Crystal	Symmetry	Theory	max. abs. magnetic moment per Mn atom (within atomic spheres) [μ_B]	measured
MnBr2	R-3m	hybrid DFT (HSE06)	4.57	MnBr2 (CdI2 type, P-3m1): ordered moment = 5 μB (for Mn)